{"formula": "Ga2 Ge1 N4 Zn1", "sg": "Pmn2_1, #31", "xc": "the Bethe-Salpeter equation for an X-ray absorption spectrum (on r2SCAN's bands)", "remark": "at one of N's 3 sites", "cross-section at the first peak of the N K edge by the Bethe-Salpeter equation [Mb]": 2.90}
{"formula": "ordered Mg2.5Zn0.5N2", "sg": "Pmmn, #59", "xc": "the Bethe-Salpeter equation for an X-ray absorption spectrum (on r2SCAN's bands)", "remark": "at one of N's 2 sites", "cross-section at the first peak of the N K edge by the Bethe-Salpeter equation [Mb]": 2.68}
{"formula": "Li5NCl2", "sg": "R-3m", "xc": "the Bethe-Salpeter equation for an X-ray absorption spectrum (on r2SCAN's bands)", "cross-section at the first peak of the N K edge by the Bethe-Salpeter equation [Mb]": 2.90}